First-principles data

Crystal & Symmetry & System & Method & Remark & net magnetic moment μ [μB per atom] & experiment \\
\hline
NiFe (101̄0) & R3̄m & 5.7 Å thick & DFT-PBEsol & - & 1.77 & - \\
TiVO₄ & Cm & - & DFT-PBE & - & 0.17 & - \\
cobalt & - & thin film exposing the (101̄0) face, ca. 11 Å thick & DFT-PBEsol & - & 1.68 & - \\
ramsdellite manganese dioxide (100) & - & 18.1 Å thick & PBE+U & not the ground state & 1.00 & - \\
CoAl₂ & P3̄m1 & - & DFT-PBEsol & - & 0.16 & - \\
CdCl2-type cobalt chloride & - & 2D slab, 2 ML & DFT (LDA) & - & 1.00 & - \\
MnFeNi₂ (100) & I4̄m2 & 3.6 Å thick & DFT-PBE & - & 2.14 & - \\
K2NiF4-type Sr₂VO₄ (001) & - & 12.8 Å thick & DFT-PBE & - & 0.11 & - \\
NiAl & - & (110) film, about 8 Å thick, with Fe for the outermost Al & DFT-PBE & - & 0.91 & - \\
magnesium oxide & - & thin film exposing the (110) face, ca. 12 Å thick, outermost magnesium exchanged for cobalt & DFT-PBEsol & - & 0.38 & - \\
VSnS₄ & C2/m & 2D slab, 2 ML & DFT (LDA) & - & 0.11 & - \\
MnGaGe (001) & P4/nmm & 17.6 Å thick & DFT (LDA) & - & 0.69 & - \\
CaCo₂As₂ (101) & I4/mmm & 7.4 Å thick & DFT-PBEsol & - & 0.00 & - \\
titanium monosilicide & - & thin film exposing the (100) face, ca. 10 Å thick, outermost silicon exchanged for copper & DFT-PBE & - & 0.12 & - \\
MoPt & - & (100) film, about 9 Å thick ({0001} on the underlying hexagonal axes), with Ni for the outermost Mo & DFT-PBEsol & - & 0.00 & - \\
B2 iron rhodium & Pm3̄m & - & DFT (LDA) & - & 2.02 & saturation moment per atom 1.85 μB (CsCl-type, polycrystal, 52.0 at.% Rh; high-temperature ferromagnetic phase, extrapolated to 0 K, magnetization) \\